We ran SevenNet-0 (machine-learned potential) on MgZnGe2O6 in Cm (remark: doubtful: the cell and its end members may not have kept one structure) and found that its mixing energy relative to MgGeO3 and ZnGeO3 in the Cm structure is 13.14 meV/atom.